Simulation summary

With ωB97X-D3(BJ), we obtain for the gas-phase conversion of ScCl3 to Sc(HCOO)Cl2 via protonolysis by HCOOH with release of HCl a Sc-O distance (new bond in the first product) of 2.09 Å, a Sc-O Mayer bond order (new bond in the first product) of 1.10, a Hirshfeld charge on the Sc in the first product of 0.67 e, a H-Cl distance (new bond in the second product) of 1.28 Å and a H-Cl Mayer bond order (new bond in the second product) of 0.99.